DFT (r2SCAN) gives Hf$_2$InN (space group R3m, rhombohedral) a product of resistivity and electron mean free path in the ab plane of 15.39 10⁻¹⁶ Ω m² and a product of resistivity and electron mean free path along the c direction of 22.21 10⁻¹⁶ Ω m².
DFT (PBEsol) predicts that SrAgPdSi$_2$ (space group I$\bar{4}$m2, tetragonal) has a product of resistivity and electron mean free path in the ab plane of 14.54 10⁻¹⁶ Ω m², a product of resistivity and electron mean free path along the c direction of 9.703 10⁻¹⁶ Ω m², a Poisson's ratio (Voigt–Reuss–Hill average) of 0.293, a polycrystalline longitudinal elastic wave velocity v$_l$ of 5.035 km s⁻¹, a transverse sound velocity v$_t$ of the polycrystalline aggregate of 2.726 km s⁻¹ and a Debye temperature from elastic constants of 341.2 K.